HSE06 predicts that a (100)-oriented Al2Ag4La surface (No. 139) (7.0 Å film) has an E_vac − EF of 3.7 eV.